{"formula": "non-polar orthorhombic (Pbcn) HfO2", "case": "clamped to the polar phase's (001) plane at +2% biaxial strain, in its own lowest orientation", "xc": "DFT (PBEsol)", "remark": "not checked against measurements", "short lattice constant of the pseudocubic cell [Å]": 5.118, "intermediate edge length of the pseudocubic cell [Å]": 5.333, "longest edge of the pseudocubic cell [Å]": 5.526}
{"formula": "diamond cubic Si", "sg": "Fd-3m", "case": "Ge on Si's site next to Zn on Si's site, charge 0, spin 1, about Cs symmetry, nucleus: Si with 3 Si at 2.33 to 2.35 Å and 1 Zn at 2.44 Å, 3.92 Å from the atom with the most spin, mean of 2 alike", "xc": "hybrid DFT (HSE06)", "remark": "the ground state is unsure; the isotropic part lacks core polarization", "smallest-magnitude principal value of the ²⁹Si hyperfine tensor [MHz]": -22.8, "middle principal silicon-29 HFC value by magnitude [MHz]": -23.6, "²⁹Si principal hyperfine coupling constant of largest magnitude [MHz]": -68.2}
{"formula": "extra H atom at an interstitial site near the amorphous Al2O3/amorphous SiO2 interface", "case": "depth of 3.5 Å in amorphous SiO2 from interface 2, 1 O neighbor(s) in charge state +1, 2 Al neighbor(s) in charge state -1, EF = E_VBM of a-Al2O3, referenced to molecular H2", "xc": "HISS", "remark": "one site in one model; not converged with the cell's size; its depth differs with its charge; not checked against measurements", "E_form(q = +1) [eV]": -3.48}
{"formula": "isolated neutral Ge–W atom pair", "case": "lowest electronic state obtained, classical binary collision, repulsive part of the potential only, energy in the centre-of-mass frame", "xc": "scalar-relativistic LDA", "remark": "not checked against measurements", "momentum transfer cross-section σmt at a collision energy of 100 eV [Å²]": 4.53, "momentum transfer cross-section σmt at a collision energy of 300 eV [Å²]": 2.92, "momentum transfer cross-section σmt at a collision energy of 1000 eV [Å²]": 1.66, "momentum transfer cross-section σmt at a collision energy of 3000 eV [Å²]": 0.937}
{"formula": "stack of monoclinic HfO2(010) between Pt(111) electrodes", "case": "interface index 1", "xc": "DFT (r2SCAN)", "remark": "one small model of the interface; the same calculation in HSE06 failed its lab check on electron barriers", "barrier for holes between the metal Fermi level and the oxide valence band edge [eV]": 2.32}
{"formula": "hydroxylated α-cristobalite SiO2(101) (single silanols, 4.9 OH/nm²)", "case": "surface Si atom (bonded to 3 O, and to O of the adsorbate; 1.8 Å below the adsorbate-free surface's top heavy atom) beside reacted HCHO (turned into CH3O2 (with OH from the slab, on Si)), θ = 0.61 nm⁻²", "xc": "r2SCAN on r2SCAN+rVV10 geometries", "remark": "other products may be lower", "initial-state Bader charge of Si (no core hole) [e]": 3.23, "Bader charge on Si in the core-hole state, including the charge of the hole [e]": 3.50}
{"formula": "HfF4(100)", "case": "reaction Hf(acnac)* + F* + Hacnac(g) → Hf(acnac)2* + HF(g) (acnac = 4-iminopent-2-en-2-olate) at a top Hf atom (originally bonded to 6 F), A = 1.52 nm² per surface cell", "xc": "ωB97M-V//r2SCAN+rVV10", "remark": "not checked against measurements; a state may be metastable", "reaction energy of the ligand's uptake [eV]": 0.33}
{"formula": "single Cl-for-O substitution in an amorphous oxide with cation composition In:Ga:Zn = 1:4:1", "case": "at the oxygen site whose three bonds to gallium measured 1.90, 1.90 and 1.92 Å before defect formation", "xc": "DFT (r2SCAN)", "remark": "a learned potential made the glass; not checked against measurements; one site in one model; may include the glass's own relaxation; includes a lasting rearrangement of the glass", "(+1/−1) defect level below the bottom of the conduction band [eV]": -0.41}
{"formula": "C dangling bond (backed by three Si) with N in place of the C near the interface of Al2O3 on 4H-SiC(0001)", "case": "1.1 Å deep in 4H-SiC, interface 2, C-face (000-1) 4H-SiC/Al2O3", "xc": "DFT (r2SCAN)", "remark": "one site in one model; not checked against measurements", "passivation reaction energy (negative if exothermic) exchanging atoms with N2 molecules and graphite (Fermi level at mid-gap of 4H-SiC) [eV]": -2.94}
{"formula": "β-Si3N4", "sg": "P6_3/m", "case": "interstitial Ag atom, net magnetization 1 μB (q = 0), 0 μB (q = -1)", "xc": "hybrid DFT (HSE06)", "acceptor ionization energy (0/−1) [eV]": 4.67, "(0/−1) defect level below the bottom of the conduction band [eV]": 1.09}
{"formula": "ZrO2:Ce (9.38 cat%) in the monoclinic P21/c phase", "case": "relaxed lattice parameters and positions (zero stress), one Zr29Ce3O64 SQS, no configurational averaging", "xc": "HSE06 on r2SCAN+rVV10 geometries", "remark": "not checked against measurements", "theoretical band gap Eg (counting any defect levels) [eV]": 4.07}
{"formula": "gas-phase dissociative ionization e⁻ + Te(iPr)Cl → Te(iPr) + Cl⁺ + 2 e⁻", "xc": "PBE0-D3(BJ)//ωB97X-D3(BJ)", "remark": "not checked against measurements; a structure keeps a stray imaginary mode", "thermochemical threshold at 0 K [eV]": 15.69}
{"formula": "B-Ta2O5", "case": "Cr-for-Ta substitution", "xc": "DFT (r2SCAN)", "no. of unpaired e⁻ (charge +1)": 0.0, "no. of unpaired e⁻ (charge 0)": 1, "no. of unpaired e⁻ (charge -1)": 2, "no. of unpaired e⁻ (charge -2)": 3, "μ_Cr in the PAW sphere at defect charge state q = 0 [Bohr magnetons]": 1.10, "μ_Cr in the PAW sphere at defect charge state q = -1 [Bohr magnetons]": 1.88}
{"formula": "S_W substitutional defect at the coincidence-site interface of tetragonal-phase WSi2(110) and N-terminated TiN(111)", "case": "areal solute density 1/0.71 nm⁻², commensurate 4:9 surface cells, θ = 0.2°, ε(TiN) = 1.2%, 0.4%", "xc": "DFT (PBEsol)", "remark": "not checked against measurements; an idealized interface, with no sites tried inside the TiN; the solute relaxes over 1 Å off that site", "solute segregation energy to the energetically preferred site from a substitutional site in bulk WSi2 (negative if bound) [eV]": -3.76}
{"formula": "hcp Sr", "case": "cell and coordinates from the r²SCAN meta-GGA", "xc": "r2SCAN + Boltzmann transport with a constant mean free path", "remark": "this method missed its lab check", "apparent carrier concentration from the magnitude of the mean Hall coefficient at 295 K [×10²² cm⁻³]": 0.560, "Hall-effect mobility at 295 K per nm of carrier mean free path [cm²/Vs]": 4.00}
{"formula": "Ge", "sg": "Fd-3m", "case": "under uniaxial tension along [110], all other stress components relaxed", "xc": "DFT (PBEsol)", "remark": "the same calculation in r2SCAN missed its lab check", "ideal strength in tension (first peak of the true stress vs. strain curve) [GPa]": 10.9}